First-principles data

According to r2SCAN ΔSCF on r2SCAN+rVV10 geometries, a surface Si atom (bonded to H and 2 Si, and to Br of the adsorbate; 1.6 Å below the adsorbate-free surface's top heavy atom) beside reacted Br2 (split into 2 × Br (on Si)) on (OH + H)/Si(100)-(2×1) (one pair per dimer, all OH on one side of the row) (surface coverage 0.85 nm⁻²) (remark: its lab check passed, but had no case like this; the surface is metastable, as it has a lower form; other products may be lower) has a BE(Si 2p3/2) relative to E_vac of the surface prior to adsorption (single-line experimental calibration) of 104.68 eV, a silicon 2p3/2 core-electron binding energy shift (ΔCEBE) from the same level in the substrate of 1.11 eV, a ΔBE_initial(Si 2p3/2) vs. substrate peak of 0.80 eV and a Si 2p3/2 XPS shift due to final-state effects, measured from the substrate's own peak of 0.31 eV.